Computed values

We ran PBEsol, with HSE06's band energies on K2AsS3 in C2/m and found that its acoustic phonon contribution to electron resistivity (to the nearest 5%) is 5 %, its electron momentum relaxation time is 5 fs, its best-axis electron mobility from a full-matrix-element calculation is 10 cm²/Vs, its n-type Seebeck coefficient magnitude predicted by that model for 10¹⁸ carriers/cm³ is 470 μV K⁻¹, its DOS effective mass m*$_{d}$ of electrons with HSE06 band energies is 1.20 m_0 and its n-type weighted mobility μ$_{n}$(m$_{d}$*/m$_{0}$)^(3/2) is 10 cm²/Vs.